| formula | symmetry | system | functional | remark | surface energy σ [J m⁻²] |
|---|---|---|---|---|---|
| ZnO | I4/m | (110) surface, 11.6 Å film | LDA | doubtful: it includes the strain energy of another functional's geometry | 0.61 |